According to PBEsol, CaAuAgGe2 [No. 119] has an E_f of -0.4 eV per atom.
According to MACE-MPA-0 (machine-learned potential), Hf3TaP [Pm-3m] has an E_f of 0.0 eV per atom.
According to HSE06, La5YAu4Ga2 [I4mm] has an E_f of -0.7 eV per atom.
According to HSE06, ordered Hg0.25Zn0.75Se0.75Te0.25 [No. 156] (remark: doubtful: it includes the strain energy of another functional's geometry) has an E_f of -0.6 eV per atom.
At the LDA level, gittinsite (CaZrSi2O7) (remark: doubtful: it includes the strain energy of another functional's geometry) shows an E_f of -3.4 eV per atom.
According to r²SCAN, In4NSb3 [No. 156] has an E_f of 0.1 eV per atom.
According to PET-OMat-S (machine-learned potential), Ga2BiSbS4 [No. 3] has an E_f of -0.4 eV per atom.
At the RPA@r²SCAN level, BiGaO2S [No. 99] shows an E_f of -1.4 eV per atom.
At the r²SCAN level, CsRbP2F8 [C2] shows an E_f of -2.7 eV per atom.
According to r²SCAN, CsAgBr2 [No. 166] has an E_f of -1.3 eV per atom.
According to MS2, Ba2PbV6O18 [No. 21] (remark: doubtful: it includes the strain energy of another functional's geometry) has an E_f of -2.5 eV per atom.
According to HSE06, ZnAc2O4 [I4/mmm] has an E_f of -2.8 eV per atom.
According to WC, GaIn2BP4 [No. 38] (remark: doubtful: it includes the strain energy of another functional's geometry) has an E_f of -0.1 eV per atom.
According to PBEsol, Y2Mn4Sn3Si [Amm2] (remark: not the ground state) has an E_f of -0.3 eV per atom.
At the optB86b-vdW level, Nb3MoS5Se3 [No. 156] (remark: doubtful: it includes the strain energy of another functional's geometry) shows an E_f of -1.0 eV per atom.
At the HSE06 level, Sr4SnTe5 [No. 166] shows an E_f of -1.6 eV per atom.
According to MACE-MPA-0 (machine-learned potential), ordered Ba0.5Sr0.5IrGe3 [No. 38] has an E_f of -0.5 eV per atom.
According to PET-OMat-S (machine-learned potential), Cd3SnS4 [I-42m] has an E_f of -0.5 eV per atom.
According to AM05, CsInBr3 [No. 225] has an E_f of -1.4 eV per atom.
At the PBEsol level, T2-MgAl2C2 shows an E_f of -0.1 eV per atom.
At the r²SCAN level, LaPdZnPb2 [No. 119] shows an E_f of -0.5 eV per atom.
At the LDA level, Zr3S2Se4 [No. 164] (remark: doubtful: it includes the strain energy of another functional's geometry) shows an E_f of -1.4 eV per atom.
According to r²SCAN+SOC, Ga2AlAsSb2 [P3m1] (remark: doubtful: it includes the strain energy of another functional's geometry) has an E_f of -0.3 eV per atom.
According to optPBE-vdW, CaPb3F8 [No. 221] has an E_f of -2.9 eV per atom.
According to rSCAN, ordered Y2Hf0.5Zr0.5P3 [No. 65] (remark: doubtful: it includes the strain energy of another functional's geometry) has an E_f of -1.7 eV per atom.
According to r²SCAN+SOC, Lu3Pd6Ag2Au [No. 12] has an E_f of -0.8 eV per atom.
According to PET-OMAD-S (machine-learned potential), HgCd3S4 [P-4m2] has an E_f of -0.5 eV per atom.
At the SevenNet-0 (machine-learned potential) level, RbCsO [No. 216] shows an E_f of -0.9 eV per atom.
At the PBEsol level, ordered Hf0.5Zr0.5SnO4 [No. 71] shows an E_f of -2.6 eV per atom.
According to rVV10, Lu3ScC2F4 [No. 8] has an E_f of -2.5 eV per atom.
At the r²SCAN+D4 level, Al2GaPO7 [No. 8] shows an E_f of -2.8 eV per atom.
According to MACE-MPA-0 (machine-learned potential), AgMg2GaO4 [No. 121] has an E_f of -2.0 eV per atom.